Calculated properties

[DFT-HSE06] baddeleyite-type hafnium oxide, nitrogen–indium defect pair (N_O–In_Hf), charge +1, spin 1/2, on the O site with 3 Hf at a mean 2.08 Å, about C1 symmetry, nucleus: O with 3 Hf at 2.07 to 2.16 Å, 2.59 Å from the atom with the most spin: net p spin on the atom (in its PAW sphere) = 0.027 electrons
[rev-vdW-DF2] bare aluminum (111) substrate, band of the Al-Cl stretch of Cl bonded to Al (one mode per cell) at the reacting site before the step MoCl4* → MoCl3* + Cl* (earlier: MoCl5 dissociates at its bond to Cl), 1.1 nm² cell (remark: not checked against measurements): infrared intensity (per cell, field normal to the surface) = 12 km/mol
[r2SCAN on HSE06 geometries] theta-alumina (C2/m, monoclinic), vacancy–gallium defect pair (V_O–Ga_Al), charge +1, spin 1/2, on the Al site with 4 O at a mean 1.77 Å and the O site with 3 Al at a mean 1.83 Å, about Cs symmetry, nucleus: O with 4 Al at 1.85 to 2.00 Å, 4.05 Å from the atom with the most spin (remark: this charge is never the stable one): net spin on the atom (in its Voronoi cell) = 0.018 electrons
[harmonic transition-state theory on r2SCAN+rVV10//rev-vdW-DF2] loss of one H atom from adsorbed (CH3)2NNH2 to the Ru(0001) surface, leaving CH3N(CH2)NH2* and H*, at an oxygen precoverage of 9.8 atoms per nm², 1.02 nm² cell (remark: the same calculation in rev-vdW-DF2 missed its lab check on clean surfaces' barriers; may be too fast, as any rise to the separated fragments isn't counted): log10 of the forward rate constant in s⁻¹ (200 °C) = 2.0, log10 of the forward rate constant in s⁻¹ (300 °C) = 4.1, log10 of the forward rate constant in s⁻¹ (400 °C) = 5.5
[DFT-r2SCAN] In-Zn-O in the amorphous phase (In:Zn at. ratio 1:5), O atom (bonded to 1 In and 3 Zn; 3.88 Å from the defect) (the higher in coupling of 2 such) at interstitial H (charge +1; as a hydroxyl; nearest metals Zn at 2.3 Å, Zn at 2.4 Å, Zn at 2.8 Å, Zn at 2.8 Å and Zn at 2.8 Å) (remark: such values missed their lab check; a learned potential made the glass; the sign means little, as η is near 1): quadrupole coupling C_Q of ¹⁷O = 1.17 MHz, field-gradient asymmetry η = 0.96
[DFT-r2SCAN] Ga-Zn-O in the amorphous phase (Ga:Zn at. ratio 5:1), 60 Ga atoms, defect-free, quenched sample 5 (remark: not checked against measurements; a learned potential made the glass): mean initial-state Ga 1s binding-energy shift (of the 37 bonded to 4 O, relative to the mean of all) = 0.00 eV, mean initial-state Ga 1s binding-energy shift (of the 22 bonded to 5 O, relative to the mean of all) = 0.01 eV
[r2SCAN+rVV10//rev-vdW-DF2] the reaction IrCl(CO)3* → IrCl(CO)2* + CO* on Si-terminated IrSi(011) (axes b < a < c) precovered with 7.6 I per nm², 1.57 nm² cell (remark: the same calculation in rev-vdW-DF2 missed its lab check on clean surfaces' barriers; no saddle was found on the path): energy of the proposed path's top above the adsorbed reactant = 0.77 eV, energy of the proposed path's top relative to the gas-phase reactant = 0.06 eV
[RPBE] lithium tantalate (R3c, rhombohedral), LiNbO3-type structure, in tension along [10-11], other stresses relaxed (remark: the structure may change to another form before the highest stress; past the first instability in r2SCAN): true tensile stress (at 10% tensile strain) = 7.62 GPa, true tensile stress (at 12.5% tensile strain) = 8.64 GPa
[DFT-HSE06] interstitial H close to the interface of a nitrided SiO2 layer on 4H-SiC(11-20), 0.2 Å into the 4H-SiC from interface 1, bonded to 1 N at charge +1, bonded to 1 Si at charge -1 (remark: one site in one model; one charge is only metastable; this method missed its lab check): transition level above valence band of 4H-SiC (+1/0) = 4.07 eV, transition level below conduction band of 4H-SiC (+1/0) = -0.93 eV, transition level above valence band of amorphous SiO2 (+1/0) = 6.60 eV, transition level below conduction band of amorphous SiO2 (+1/0) = 0.87 eV
[TASK] interstitial hydrogen near the interface between Al2O3 and Si(001), 0.5 Å into the amorphous Al2O3 from interface 1, the upper (001) face of Si against Al2O3, bonded to 1 O at charge +1, bonded to 1 Al at charge -1 (remark: one site in one model; a metastable level in HSE06; its rebonding leaves an atom further out short of a bond; its depth differs with its charge; the same calculation in HSE06 missed its lab check): transition level above valence band of Si (+1/0) = 0.56 eV
[ωB97X-D3(BJ)] pre-reaction complex of the gas-phase silylation MoBr4 + SiH2Cl2 → Mo(SiHCl2)Br3 + HBr, triplet: entropy at 298 K and 1 bar relative to the separated reactants = -149.9 J/(mol K), Mo-Cl distance (additional bond between the two reactants) = 2.71 Å, Mo-Cl Mayer bond order (additional bond between the two reactants) = 0.35, total Hirshfeld charge on the first reactant's atoms = -0.10 e, net spin population on the first reactant's atoms = 1.98
[RPBE on rescaled r2SCAN geometries (VASP)] scandium trialuminide (Pm-3m, cubic), Cu substituting for Sc at the (111) antiphase boundary, with a shift of 1/2[1-10], relative to its site in the bulk (remark: not checked against measurements; the reference site may not be converged; a lower structure may be missing): site energy (1.2 Å from the fault's middle, beside 11 Al and 1 Sc) = -0.565 eV, site energy (3.5 Å from the fault's middle, beside 12 Al) = -0.136 eV
[r2SCAN+rVV10] OH/H-terminated AlN(10-10) (one OH on each surface Al, one H on each surface N), band of the O-H stretch of weakly hydrogen-bonded OH bonded to Al (3 modes per cell) at the reacting site before the step O-H* + Hf(NMe2)4 → O-Hf(NMe2)3* + HNMe2, 0.9 nm² cell: harmonic wavenumber of the band's lowest mode = 3751 cm-1, harmonic wavenumber of the band's highest mode = 3760 cm-1
[DFT-r2SCAN] Ga-Zn-O in the amorphous phase (Ga:Zn at. ratio 1:1), O atom (bonded to 2 Ga and 1 Zn; to 2 Ga and 2 Zn without the defect; 3.48 Å from the defect) at an O vacancy holding one H (charge -1; as H on metal; the missing O was bonded to 2 Ga and 1 Zn; nearest metals Ga at 1.8 Å, Ga at 1.8 Å, Zn at 2.4 Å, Zn at 3.0 Å and Zn at 3.3 Å) (remark: such values missed their lab check; a learned potential made the glass; metals trap two of the electrons): quadrupole coupling C_Q of ¹⁷O = 5.17 MHz, field-gradient asymmetry η = 0.45
[r2SCAN ΔSCF on r2SCAN+rVV10 geometries] amorphous Ta2O5 with 4.7 OH per nm², C atom (in C4H12HfN2; bonded to 3 H and N; one of 4 alike) of the adsorbed product of the step O-H* + O-Hf(NMe2)3* → (O)2Hf(NMe2)2* + HNMe2 (earlier: Hf(NMe2)4 binds at O-H and loses NMe2 as HNMe2), coverage 0.79 per nm² (remark: not checked against measurements; one small patch, and a learned potential made the glass; the surface is metastable, as it has a lower form; the product may have lower forms): core-level C 1s binding-energy shift (relative to C bonded to 3 H and N in gaseous Hf(NMe2)4, a mean over 8 such atoms) = -0.38 eV, initial-state part of the C 1s shift (relative to C bonded to 3 H and N in gaseous Hf(NMe2)4, a mean over 8 such atoms) = 0.34 eV, final-state (screening) part of the C 1s shift (relative to C bonded to 3 H and N in gaseous Hf(NMe2)4, a mean over 8 such atoms) = -0.72 eV
[rev-vdW-DF2] Si(100)-(2×1) with 0.5 ML OH and 0.5 ML H (one of each on every dimer, OH all on one side of the row), band of the bend of OH bonded to Si (the higher in wavenumber of 2 such; one mode per cell) at the reacting site before the step O-H* + O-MoO2Cl* → (O)2MoO2* + HCl (earlier: MoO2Cl2 binds at O-H and loses Cl as HCl), 1.2 nm² cell (remark: not checked against measurements): infrared intensity (per cell, field normal to the surface) = 0.0 km/mol
[r2SCAN molecular dynamics] antimony telluride, Sb recoil, tetradymite structure, bonded to 6 Te, 140-atom cell at 0 K, at r2SCAN+rVV10's lattice, kicked along [-1 0.13 0.87 0.07], 18° from pointing at a bonded neighbour, on a line that passes 0.9 Å from the Te atom 2.8 Å ahead: farthest excursion of the struck atom (after a recoil of 6.91 eV) = 1.29 Å, farthest excursion of the struck atom (after a recoil of 9.95 eV) = 1.68 Å, farthest excursion of the struck atom (after a recoil of 11.9 eV) = 2.01 Å, farthest excursion of the struck atom (after a recoil of 14.3 eV) = 2.77 Å, farthest excursion of the struck atom (after a recoil of 17.2 eV) = 3.14 Å, farthest excursion of the struck atom (after a recoil of 20.6 eV) = 3.34 Å
[harmonic transition-state theory on rev-vdW-DF2] the reaction AlFI2* → AlI2* + F* on Al-terminated Ni2Al3(10-11) (remark: this method missed its lab check on barriers): log10 of the forward rate constant in s⁻¹ (200 °C) = 6.8, log10 of the forward rate constant in s⁻¹ (300 °C) = 7.9, log10 of the forward rate constant in s⁻¹ (400 °C) = 8.6, log10 of the backward rate constant in s⁻¹ (300 °C, per site at unit coverages) = 9.9, log10 of the reaction probability per collision from the gas (300 °C) = 0.0
[DFT-HSE06] O vacancy with added F near the Al2O3/GaN(0001) interface, 1.1 Å into the amorphous Al2O3 from interface 1, the Ga face, (0001), of GaN against Al2O3 (remark: one site in one model; includes a wider rearrangement of the stack; a lower structure may be missing; not checked against measurements): binding energy (positive if bound) relative to a free F atom (Fermi level at the VBM of GaN) = 3.84 eV, binding energy (positive if bound) relative to a free F atom (Fermi level at mid-gap of GaN) = 5.45 eV
[RPBE//rev-vdW-DF2] the reaction Al(hfac)(CH3)2* → Al(CH3)2* + hfac* on Cu(111), hfac: hexafluoroacetylacetonate (remark: only an estimate, as no saddle converged; the reactant is unbound in this method, so this means little): activation barrier from the adsorbed reactant = 3.02 eV
[ωB97X-D3(BJ)] pre-reaction complex of the gas-phase silylation AlCl3 + Si2Cl6 → Al(SiCl3)Cl2 + SiCl4, singlet: entropy at 298 K and 1 bar relative to the separated reactants = -157.5 J/(mol K), Al-Cl distance (additional bond between the two reactants) = 2.44 Å, Al-Cl Mayer bond order (additional bond between the two reactants) = 0.44, total Hirshfeld charge on the first reactant's atoms = -0.24 e
[DFT-r2SCAN] titanium nitride (Fm-3m, cubic), tin substituting for titanium (Sn_Ti) (remark: not checked against measurements): solution energy (against bulk Sn and bulk Ti) = 6.87 eV
[harmonic transition-state theory on optB88-vdW//rev-vdW-DF2] the reaction HCOOH* → HCO* + OH* on Ir(111) precovered with 3.9 CO per nm², 1.03 nm² cell (remark: the same calculation in rev-vdW-DF2 missed its lab check on clean surfaces' barriers; any barrier to entering the layer is left out): log10 of the reaction probability per collision from the gas (300 °C, if the layer doesn't block it) = -3.2
[DFT-PBEsol] alpha-cristobalite SiO2 (101) surface carrying 4.9 × 10¹⁴ single silanols/cm², band of the bend of OH bonded to Si (mixed with the Si-O stretch of OH bonded to Si; motion of the slab's own bonds; one mode per cell) at the reacting site before the step O-H* + Hf(MeCp)2Me(OMe) → O-Hf(MeCp)2(OMe)* + CH4, 1.6 nm² cell (remark: not checked against measurements; rough, from few k-points): infrared intensity (per cell, summed over both in-plane directions) = 110 km/mol